DFT results

tetragonal YNbO4 in I41/a was studied in hybrid DFT (HSE06), where its computed band gap equals 5.58 eV. When YNbO4 (C2/c) is measured, the optical gap is 4.3 eV (luminescence excitation spectrum).